{"formula": "intermetallic Ag2Zn9Al", "sg": "P4/mmm", "xc": "DFT-r2SCAN", "reflectance (λ = 450 nm) [%]": 76, "reflectance (λ = 550 nm) [%]": 85, "reflectance (λ = 633 nm) [%]": 89, "reflectance (λ = 650 nm) [%]": 90}
{"formula": "intermetallic AgAu7In2Sn2", "sg": "I4/mmm", "xc": "DFT-r2SCAN", "reflectance (λ = 450 nm) [%]": 74, "reflectance (λ = 550 nm) [%]": 82, "reflectance (λ = 633 nm) [%]": 83, "reflectance (λ = 650 nm) [%]": 83}
{"formula": "zirconium aluminum carbide (Zr2Al4C5)", "sg": "R-3m", "xc": "DFT-r2SCAN", "reflectance (λ = 450 nm) [%]": 22, "reflectance (λ = 550 nm) [%]": 33, "reflectance (λ = 633 nm) [%]": 46, "reflectance (λ = 650 nm) [%]": 45}
{"formula": "intermetallic Ca4Rh2CuZn", "sg": "P-6m2", "xc": "r2SCAN+rVV10", "reflectance (λ = 450 nm) [%]": 51, "reflectance (λ = 550 nm) [%]": 51, "reflectance (λ = 633 nm) [%]": 50, "reflectance (λ = 650 nm) [%]": 50}
{"formula": "Zr2Al3", "sg": "P4/m", "xc": "DFT-r2SCAN", "reflectance (λ = 450 nm) [%]": 47, "reflectance (λ = 550 nm) [%]": 50, "reflectance (λ = 633 nm) [%]": 53, "reflectance (λ = 650 nm) [%]": 54}
{"formula": "titanium telluride (TiTe)", "sg": "P-6m2", "xc": "DFT-r2SCAN", "reflectance (λ = 450 nm) [%]": 43, "reflectance (λ = 550 nm) [%]": 42, "reflectance (λ = 633 nm) [%]": 48, "reflectance (λ = 650 nm) [%]": 47}
{"formula": "rhodium indium germanide (RhInGe)", "sg": "P-62m", "xc": "DFT-r2SCAN", "reflectance (λ = 450 nm) [%]": 50, "reflectance (λ = 550 nm) [%]": 50, "reflectance (λ = 633 nm) [%]": 59, "reflectance (λ = 650 nm) [%]": 62}
{"formula": "intermetallic LiRhGa5", "sg": "P4/mmm", "xc": "DFT-r2SCAN", "reflectance (λ = 450 nm) [%]": 60, "reflectance (λ = 550 nm) [%]": 67, "reflectance (λ = 633 nm) [%]": 64, "reflectance (λ = 650 nm) [%]": 64}
{"formula": "calcium palladium gallium germanide (CaPdGa2Ge)", "sg": "Imm2", "xc": "DFT-r2SCAN", "reflectance (λ = 450 nm) [%]": 53, "reflectance (λ = 550 nm) [%]": 53, "reflectance (λ = 633 nm) [%]": 48, "reflectance (λ = 650 nm) [%]": 47}
{"formula": "intermetallic LaMgCu2Al", "sg": "I-4m2", "xc": "DFT-r2SCAN", "reflectance (λ = 450 nm) [%]": 52, "reflectance (λ = 550 nm) [%]": 61, "reflectance (λ = 633 nm) [%]": 61, "reflectance (λ = 650 nm) [%]": 60}
{"formula": "barium silver telluride (BaAgTe2)", "sg": "P4/nmm", "xc": "r2SCAN+rVV10", "reflectance (λ = 450 nm) [%]": 29, "reflectance (λ = 550 nm) [%]": 19, "reflectance (λ = 633 nm) [%]": 13, "reflectance (λ = 650 nm) [%]": 13}
{"formula": "zinc niobium telluride (ZnNb6Te8)", "sg": "P-3", "xc": "DFT-r2SCAN", "reflectance (λ = 450 nm) [%]": 42, "reflectance (λ = 550 nm) [%]": 42, "reflectance (λ = 633 nm) [%]": 49, "reflectance (λ = 650 nm) [%]": 50}
{"formula": "intermetallic La2Pt3GaSn4", "sg": "P-4m2", "xc": "DFT-r2SCAN", "reflectance (λ = 450 nm) [%]": 50, "reflectance (λ = 550 nm) [%]": 50, "reflectance (λ = 633 nm) [%]": 53, "reflectance (λ = 650 nm) [%]": 53}
{"formula": "intermetallic HfNi4Ga", "sg": "F-43m", "xc": "DFT-r2SCAN", "reflectance (λ = 450 nm) [%]": 54, "reflectance (λ = 550 nm) [%]": 51, "reflectance (λ = 633 nm) [%]": 53, "reflectance (λ = 650 nm) [%]": 53}
{"formula": "intermetallic CrNi2Zn", "sg": "P4/mmm", "xc": "DFT-r2SCAN", "reflectance (λ = 450 nm) [%]": 64, "reflectance (λ = 550 nm) [%]": 66, "reflectance (λ = 633 nm) [%]": 70, "reflectance (λ = 650 nm) [%]": 70}
{"formula": "intermetallic SrAgAu10", "sg": "Pmmm", "xc": "DFT-r2SCAN", "reflectance (λ = 450 nm) [%]": 50, "reflectance (λ = 550 nm) [%]": 57, "reflectance (λ = 633 nm) [%]": 58, "reflectance (λ = 650 nm) [%]": 57}
{"formula": "intermetallic MgNi4Al8", "sg": "I4/mmm", "xc": "DFT-r2SCAN", "reflectance (λ = 450 nm) [%]": 58, "reflectance (λ = 550 nm) [%]": 54, "reflectance (λ = 633 nm) [%]": 52, "reflectance (λ = 650 nm) [%]": 52}
{"formula": "intermetallic Au2ZnSn", "sg": "Pmmn", "xc": "DFT-r2SCAN", "reflectance (λ = 450 nm) [%]": 71, "reflectance (λ = 550 nm) [%]": 66, "reflectance (λ = 633 nm) [%]": 61, "reflectance (λ = 650 nm) [%]": 62}
{"formula": "intermetallic Ba2Cu6GaAl", "sg": "R-3m", "xc": "DFT-r2SCAN", "reflectance (λ = 450 nm) [%]": 46, "reflectance (λ = 550 nm) [%]": 62, "reflectance (λ = 633 nm) [%]": 66, "reflectance (λ = 650 nm) [%]": 67}
{"formula": "intermetallic Sc3NiPd2Sn3", "sg": "P-62m", "xc": "DFT-r2SCAN", "reflectance (λ = 450 nm) [%]": 48, "reflectance (λ = 550 nm) [%]": 51, "reflectance (λ = 633 nm) [%]": 50, "reflectance (λ = 650 nm) [%]": 50}
{"formula": "MoNi2Ir", "sg": "I-4m2", "xc": "DFT-r2SCAN", "reflectance (λ = 450 nm) [%]": 66, "reflectance (λ = 550 nm) [%]": 63, "reflectance (λ = 633 nm) [%]": 61, "reflectance (λ = 650 nm) [%]": 62}
{"formula": "tantalum niobium antimonide (Ta6Nb5Sb)", "sg": "Immm", "xc": "DFT-r2SCAN", "reflectance (λ = 450 nm) [%]": 49, "reflectance (λ = 550 nm) [%]": 51, "reflectance (λ = 633 nm) [%]": 55, "reflectance (λ = 650 nm) [%]": 57}
{"formula": "barium gold aluminum germanide (Ba2Au6AlGe)", "sg": "Immm", "xc": "DFT-r2SCAN", "reflectance (λ = 450 nm) [%]": 40, "reflectance (λ = 550 nm) [%]": 48, "reflectance (λ = 633 nm) [%]": 54, "reflectance (λ = 650 nm) [%]": 55}
{"formula": "Ni2CuBi4", "sg": "Cmcm", "xc": "r2SCAN+rVV10", "reflectance (λ = 450 nm) [%]": 53, "reflectance (λ = 550 nm) [%]": 50, "reflectance (λ = 633 nm) [%]": 54, "reflectance (λ = 650 nm) [%]": 55}
{"formula": "intermetallic BaPdZn3", "sg": "Cmcm", "xc": "DFT-r2SCAN", "reflectance (λ = 450 nm) [%]": 57, "reflectance (λ = 550 nm) [%]": 63, "reflectance (λ = 633 nm) [%]": 64, "reflectance (λ = 650 nm) [%]": 64}
{"formula": "Ca2Rh5Ga2Ge", "sg": "P4/mbm", "xc": "DFT-r2SCAN", "reflectance (λ = 450 nm) [%]": 44, "reflectance (λ = 550 nm) [%]": 51, "reflectance (λ = 633 nm) [%]": 52, "reflectance (λ = 650 nm) [%]": 52}
{"formula": "Hf4C3S", "sg": "R-3m", "xc": "DFT-r2SCAN", "reflectance (λ = 450 nm) [%]": 28, "reflectance (λ = 550 nm) [%]": 34, "reflectance (λ = 633 nm) [%]": 41, "reflectance (λ = 650 nm) [%]": 42}
{"formula": "AcRuAsH", "sg": "P4/nmm", "xc": "DFT-r2SCAN", "reflectance (λ = 450 nm) [%]": 45, "reflectance (λ = 550 nm) [%]": 45, "reflectance (λ = 633 nm) [%]": 42, "reflectance (λ = 650 nm) [%]": 41}
{"formula": "intermetallic Ag2AuAl", "sg": "P4/nmm", "xc": "DFT-r2SCAN", "reflectance (λ = 450 nm) [%]": 73, "reflectance (λ = 550 nm) [%]": 72, "reflectance (λ = 633 nm) [%]": 72, "reflectance (λ = 650 nm) [%]": 72}
{"formula": "intermetallic NbMnAu2", "sg": "P4/mmm", "xc": "DFT-r2SCAN", "reflectance (λ = 450 nm) [%]": 52, "reflectance (λ = 550 nm) [%]": 58, "reflectance (λ = 633 nm) [%]": 61, "reflectance (λ = 650 nm) [%]": 62}
{"formula": "yttrium gold sulfide (Y6AuS5)", "sg": "C2/m", "xc": "DFT-r2SCAN", "reflectance (λ = 450 nm) [%]": 42, "reflectance (λ = 550 nm) [%]": 57, "reflectance (λ = 633 nm) [%]": 62, "reflectance (λ = 650 nm) [%]": 62}
{"formula": "lanthanum zinc silicide (La2ZnSi)", "sg": "Fm-3m", "xc": "DFT-r2SCAN", "reflectance (λ = 450 nm) [%]": 62, "reflectance (λ = 550 nm) [%]": 54, "reflectance (λ = 633 nm) [%]": 51, "reflectance (λ = 650 nm) [%]": 52}